Computed values

Compound; Functional; Remark; Result
Ta on W's site in free-standing monolayer WS2 (2H) under 4% biaxial tension; rev-vdW-DF2; "a lower bound, as the guest's own compounds aren't counted; not checked against measurements"; "E_form of the neutral defect, W-rich, Ta reference: bcc bulk -1.02 eV; E_form of the neutral defect, S-rich, Ta reference: bcc bulk -3.36 eV"
adsorbed Cl atom on free-standing monolayer 2H-MoS2 under 2% biaxial compressive strain; HSE06 hybrid DFT; not checked against measurements; neutral defect formation energy referenced to Cl2 gas 0.78 eV